Simulation summary

1. 180° DW parallel to (10-10) in R3c LiNbO3, ferroelectric X wall, ε1 = ε2 = -1% (axis 3 polar): r2SCAN meta-GGA wall width 2ξ of a tanh profile 2.0 Å
2. Mo at the (10-12)[1-210] symmetric tilt grain boundary of hcp Ru, X_Ru substitutional at the GB, distance to GB plane 1.3 Å, one X atom per 0.69 nm²: r2SCAN meta-GGA (remark: this method missed its lab check) segregation energy from a substitutional site in bulk Ru (negative if bound) -0.14 eV
3. a Si vacancy with added H near the interface of SiO2 on the polar faces of 4H-SiC, 3.2 Å into the 4H-SiC from interface 1, the Si face, (0001), of 4H-SiC against SiO2: r2SCAN meta-GGA (remark: one site in one model; one charge is only metastable; the passivant doesn't stay bonded at the defect; the defect moves or rebonds away from this site; the same calculation in HSE06 missed its lab check) transition level above valence band of 4H-SiC (+3/+1) -0.09 eV
4. amorphous In-Zn oxide (In:Zn = 1:5), Zn atom (neighbours O at 1.91, 1.95 and 2.02 Å; nearest metal Zn at 2.66 Å; 2.32 Å from the defect) at an O vacancy (charge +1; the missing O was bonded to 1 In and 3 Zn; nearest metals Zn at 1.3 Å, Zn at 1.7 Å, Zn at 2.3 Å, In at 2.6 Å and Zn at 3.3 Å): r2SCAN meta-GGA (remark: not checked against measurements; a learned potential made the glass; it may ionize in a larger cell; the isotropic part lacks core polarization; this form is never the stable one in HSE06) isotropic ⁶⁷Zn hyperfine coupling 11.4 MHz, principal ⁶⁷Zn hyperfine value (smallest in size) 9.7 MHz, principal ⁶⁷Zn hyperfine value (middle in size) 11.2 MHz, principal ⁶⁷Zn hyperfine value (largest in size) 13.2 MHz
5. HfCl4 adsorbed on the clean m-HfO2(001) surface, undissociated, 0.95 molecules/nm²: RPBE-D3//r2SCAN+rVV10 (remark: not checked against measurements; partly dissociated, with a bond stretched by over 18%; the surface is metastable, as it has a lower form; a bond of the surface opens) adsorption energy (negative if bound) -3.02 eV
6. Si3N4 (amorphous), one Kr atom, saddle-point configuration in one cell's bottleneck window, ringed by 5 Si and 5 N, centered 1.85 Å from the nearest glass atom before guest insertion, minimum Kr–Si separation 2.23 Å: r2SCAN+rVV10 (remark: a learned potential made the glass; bonds of the glass change; a lower path may be missing) Bader charge of Kr -0.14 e, largest displacement of an atom of the glass 0.64 Å, strain energy of the glass 4.07 eV
7. wurtzite AlN with B on 4.17% of the cation sites and Lu on 4.17% of the cation sites, stress-free, one quasi-random Al44B2Lu2N48 cell, single domain: DFT (PBEsol) (remark: the same calculation in r2SCAN+rVV10 missed its lab check) piezoelectric constant d33 6.5 pm/V, piezoelectric constant d31 -2.7 pm/V, piezoelectric constant d15 -3.1 pm/V, piezoelectric constant d33,f of a clamped film (along c) 4.68 pm/V
8. one Al atom on free-standing graphene with a V1 defect (single C vacancy): HSE06+rVV10 on r2SCAN+rVV10 geometries (remark: not checked against measurements; leaving the opening costs more) barrier to pass through the sheet from where it lands 1.24 eV
9. an extra Mo atom in amorphous Nb2O5, charge 0, mean over cells' lowest sites: r2SCAN meta-GGA (remark: not checked against measurements; a learned potential made the glass) solution energy (against bulk Mo) 0.71 eV, solution energy (against a free Mo atom) -4.90 eV
10. gaseous TiCl4⁻, doublet, anion of: titanium tetrachloride: ωB97X-D3(BJ) zero-point energy 0.127 eV, lowest harmonic wavenumber 41 cm-1, highest harmonic wavenumber 435 cm-1
11. Si–N bond scission by aqueous HF/H3PO4 in the SiN_x model cluster Si(NH2)2(OH)-NHSiH3, associative reaction path, 1 M etchant as a preformed complex, 3 added explicit waters: LC-ωPBE-D3(BJ)/SMD//B3LYP-D4 (remark: this method missed its lab check; the change with temperature is unreliable; the vibrations don't confirm a saddle; probably overstates the barrier, as another protonated group would leave first; ωB97M-V's Si-N barriers are far below those from measured etch rates) log10 of the Eyring rate per bond in s⁻¹ (80 °C, 1 mol/L of preassociated etchant) 1.9, log10 of the Eyring rate per bond in s⁻¹ (160 °C, 1 mol/L of preassociated etchant) 4.1
12. calcium- and silicon-codoped wurtzite AlN, with 16.7% and 16.7% of cation sites occupied, respectively, (0001)-oriented film at -2% biaxial strain, single Al32Ca8Si8N48 special quasirandom structure, monodomain: r2SCAN+rVV10 clamped-ion elastic constant C33 460 GPa
13. Si2N2O (amorphous), reaction Si-N + H2O → Si-OH + H-N of one molecule with one Si-N bond, at one 1.87 Å bond picked for a low product, with the attacked Si bonded to 1 O and 3 N, and the leaving N to 3 Si at angles of 89° and 153° to the bond, in the product: r2SCAN+rVV10 (remark: a learned potential made the glass) distance from the attacked Si to the leaving N 3.17 Å, distance from the attacked Si to the molecule's O 1.63 Å, distance from the molecule's O to the transferred H 3.42 Å, distance from the leaving N to the transferred H 1.01 Å
14. PF3 adsorbed on Si-terminated MnP-type RhSi(011) (axes b < a < c): RPBE//rev-vdW-DF2 (remark: the same calculation in rev-vdW-DF2 missed its lab check on binding energies) harmonic free energy of adsorption at 10 Pa (200 °C) 0.68 eV, harmonic free energy of adsorption at 10 Pa (300 °C) 0.93 eV, harmonic free energy of adsorption at 10 Pa (400 °C) 1.17 eV
15. amorphous phase of In-Ga-Zn-O with 4:1:1 cation stoichiometry, In atom (bonded to 5 O; 3.45 Å from the defect) at an O vacancy holding one H (charge -1; as H on metal; the missing O was bonded to 4 In; nearest metals In at 1.8 Å, In at 2.0 Å, In at 2.6 Å, In at 2.8 Å and In at 3.4 Å): r2SCAN meta-GGA (remark: not checked against measurements; a learned potential made the glass; it may ionize in a larger cell; metals trap two of the electrons, and in HSE06 such forms are almost never as stable as charge +1; without the cell's charged background, about 0.2 eV higher per unit of positive charge; with the core hole its sign may differ) initial-state In 1s binding-energy shift (relative to its element's mean in the defect-free film) 0.68 eV, initial-state In 1s binding-energy shift (relative to the same atom without the defect) 0.16 eV
16. MnP-type NiSi(010) on both sides of 7 atomic planes of Ti-terminated rock-salt TiN(111), layers given from bottom to top, coincidence supercell of 4:15:4 surface cells, strain ≤ 3.7%, close-packed directions rotated by 5° then 5° from one crystal to the next: r2SCAN meta-GGA (remark: an idealized interface) interlayer spacing (between the TiN and the upper NiSi) 2.16 Å, shortest N-Si distance (between the TiN and the upper NiSi) 3.27 Å, shortest N-Ni distance (between the TiN and the upper NiSi) 3.16 Å, shortest Ti-Si distance (between the TiN and the upper NiSi) 2.50 Å, shortest Ti-Ni distance (between the TiN and the upper NiSi) 2.49 Å
17. 4H-SiC, interstitial palladium (Pd_i): HSE06 hybrid DFT distance from the Pd atom to its nearest neighbour, C (charge +2) 1.84 Å, distance from the Pd atom to its nearest neighbour, C (charge +1) 1.94 Å, distance from the Pd atom to its nearest neighbour, C (charge 0) 1.98 Å
18. a bilayer of α-In2Se3-type Ga2Se3 (fourfold side down) in AbBcA CaAbC stacking, sites lettered from the bottom, anions in capitals: HSE06-D3(BJ) on r2SCAN+rVV10 geometries (remark: not checked against measurements) electrostatic potential step (vacuum above minus below) -2617.4 mV
19. gaseous MoOCl(NEt2), name: chloro(diethylamido)oxomolybdenum: binary-encounter-Bethe (BEB) theory on Hartree-Fock orbitals with an ωB97M-V threshold (remark: not checked against measurements; its ionization threshold is unsure; Hartree-Fock's electronic state may differ from DFT's; a ground state's spin is unsure) peak total electron-impact ionization cross section 20.6 Å², electron energy at the peak of the ionization cross section 79 eV
20. aqueous cleavage of the Si-O bond of Si(OSi(OH)3)F2-OSi(OH)3 (a cluster model of SiO2) by F⁻, with 3 extra explicit water molecules and 1 M etchant, via an associative route: LC-ωPBE-D3(BJ)/SMD//B3LYP-D4 (remark: this method missed its lab check) Gibbs energy barrier at 25 °C (largest rise from the reactants or any minimum reached first) 46.1 kJ/mol, log10 of the Eyring rate per bond in s⁻¹ (25 °C, 1 mol/L of etchant) 4.7
21. interstitial H in amorphous In-Ga oxide (In:Ga = 1:2), 180-atom sample no. 2: HSE06 hybrid DFT (remark: a learned potential made the glass; not checked against measurements; the RPA puts such levels lower in energy) transition level below conduction band (+1/-1, between each charge's most stable site, counting only the hydride at -1) -0.77 eV, transition level below conduction band (+1/-1, between each charge's most stable site) -0.31 eV
22. dissociation step Mo(NH)(CO)2(ad) → Mo(NH)(CO)(ad) + CO(ad) on β-Mo2N(001) with mixed Mo/N termination: harmonic transition-state theory on rev-vdW-DF2 (remark: this method missed its lab check on barriers) log10 of the forward rate constant in s⁻¹ (200 °C) 7.6, log10 of the forward rate constant in s⁻¹ (300 °C) 8.4, log10 of the forward rate constant in s⁻¹ (400 °C) 9.0, log10 of the backward rate constant in s⁻¹ (300 °C, per site at unit coverages) 8.1
23. amorphous phase of In-Ga-Zn-O with 2:1:2 cation stoichiometry, In atom (bonded to 4 O and 1 H; to 4 O without the defect; 2.05 Å from the defect) at interstitial H (charge -1; as H on metal; nearest metals Zn at 1.6 Å, In at 2.0 Å, Zn at 2.8 Å, Zn at 3.5 Å and Zn at 3.6 Å): r2SCAN meta-GGA (remark: not checked against measurements; a learned potential made the glass; usually not the lowest form at this charge; without the cell's charged background, about 0.2 eV higher per unit of positive charge; with the core hole its sign may differ) initial-state In 1s binding-energy shift (relative to its element's mean in the defect-free film) -0.33 eV, initial-state In 1s binding-energy shift (relative to the same atom without the defect) -0.27 eV
24. AlAs (F-43m), 90-degree Shockley partial, Burgers vector 1/6⟨112⟩, line along ⟨110⟩, glide plane (111), core structure: glide set, with the single-period reconstruction, dipole array with cores 20 Å apart: r2SCAN meta-GGA (remark: not checked against measurements) lowest change in an atom's Voronoi volume from the bulk (at the Al core) -5.4 %, highest change in an atom's Voronoi volume from the bulk (at the Al core) 6.7 %
25. gas-phase reaction Fe(iPr-amd)2 → Fe(iPr-amd) + iPr-amd, iPr-amd: N,N'-diisopropylacetamidinato: a collision-limit estimate on ωB97M-V//PBE0-D3(BJ) (remark: not checked against measurements; a ground state's spin is unsure) log10 of an upper bound on the high-pressure rate constant in s⁻¹ (200 °C) -26.2, log10 of an upper bound on the high-pressure rate constant in s⁻¹ (300 °C) -17.9, log10 of an upper bound on the high-pressure rate constant in s⁻¹ (400 °C) -12.0
26. amorphous In-Zn oxide (In:Zn = 2:1), In atom (neighbours O at 2.07, 2.15, 2.20, 2.20, 2.24 and 2.29 Å; nearest metal In at 3.00 Å; 3.66 Å from the defect) at an O vacancy (charge +1; the missing O was bonded to 2 In and 2 Zn; nearest metals In at 1.8 Å, Zn at 2.3 Å, Zn at 2.6 Å, In at 2.6 Å and Zn at 3.3 Å): HSE06 on r2SCAN geometries (remark: not checked against measurements; a learned potential made the glass; it may ionize in a larger cell; this method's Ga and In couplings were 30 to 70% too small in two measured radicals; the isotropic part lacks core polarization; this form is never the stable one in HSE06) isotropic ¹¹⁵In hyperfine coupling 107 MHz, principal ¹¹⁵In hyperfine value (smallest in size) 103 MHz, principal ¹¹⁵In hyperfine value (middle in size) 103 MHz, principal ¹¹⁵In hyperfine value (largest in size) 117 MHz
27. amorphous phase of In-Ga-Zn-O with 5:1:6 cation stoichiometry, Ga atom (bonded to 4 O; 2.57 Å from the defect) at interstitial H (charge +1; as a hydroxyl; nearest metals Zn at 2.5 Å, In at 2.5 Å, Ga at 2.6 Å, Zn at 2.7 Å and Zn at 3.0 Å): LAK on r2SCAN geometries (remark: such values missed their lab check; a learned potential made the glass; includes a lasting rearrangement of the glass) quadrupole coupling C_Q of ⁷¹Ga -19.6 MHz
28. RuAl (Pm-3m), under [211] uniaxial tensile stress: r2SCAN meta-GGA (remark: run without spin, though a magnetic state lies lower at the highest stress) strain energy (at 1% tensile strain) 1.2 meV/atom, strain energy (at 2.5% tensile strain) 7.3 meV/atom, strain energy (at 5% tensile strain) 27.6 meV/atom, strain energy (at 7.5% tensile strain) 58.2 meV/atom, strain energy (at 10% tensile strain) 97.0 meV/atom, strain energy (at 12.5% tensile strain) 141.9 meV/atom
29. the reaction MoO2Cl2* → MoO2Cl* + Cl* on Mo(110) precovered with 3.6 CH3 per nm², 1.12 nm² cell: harmonic transition-state theory on r2SCAN+rVV10//rev-vdW-DF2 (remark: the same calculation in rev-vdW-DF2 missed its lab check on clean surfaces' barriers; may be too fast, as any rise to the separated fragments isn't counted) log10 of the forward rate constant in s⁻¹ (200 °C) 9.4, log10 of the forward rate constant in s⁻¹ (300 °C) 9.9, log10 of the forward rate constant in s⁻¹ (400 °C) 10.3, log10 of the reaction probability per collision from the gas (300 °C, if the layer doesn't block it) 0.0
30. [Ce(C4H4O6)(H2O)6]⁺(aq), dodecahedral, doublet, ligand bound by 2 carboxyl O, protonated at alcohol O ×2; ligand, in any protonation state: L-tartrate: ωB97M-V/SMD//B3LYP-D4 with 12 explicit outer waters total intrinsic atomic orbital charge on the outer waters 0.18 e
31. amorphous TiO2 with 4.1 OH/nm², reaction O-H* + HfCpCl3 → O-Hf(C5H5)Cl2* + HCl (HfCpCl3 = trichloro(cyclopentadienyl)hafnium), cell footprint 1.46 nm², gas pressure set to 10 Pa: transition-state theory on rev-vdW-DF2//r2SCAN+rVV10 (remark: not checked against measurements; one patch of a glass that a learned potential made; with estimated vibrations) Arrhenius activation energy of desorption of the gaseous product (250 °C) 0.40 eV, log10 of the rate constant of desorption of the gaseous product in s⁻¹ (250 °C) 12.1
32. (101) face of alpha-cristobalite SiO2 carrying 4.9 hydroxyls per square nanometre as single silanols, C atom (in C9H24HfN3; bonded to 3 H and C; one of 3 alike) of the adsorbed product of the step O-H* + Hf(NEtMe)4 → O-Hf(NEtMe)3* + HNEtMe, coverage = 0.61/nm2: r2SCAN ΔSCF on r2SCAN+rVV10 geometries (remark: not checked against measurements; the product may have lower forms) core-level C 1s binding-energy shift (relative to C bonded to 3 H and C in gaseous Hf(NEtMe)4) -0.20 eV, initial-state part of the C 1s shift (relative to C bonded to 3 H and C in gaseous Hf(NEtMe)4) 0.42 eV, final-state (screening) part of the C 1s shift (relative to C bonded to 3 H and C in gaseous Hf(NEtMe)4) -0.62 eV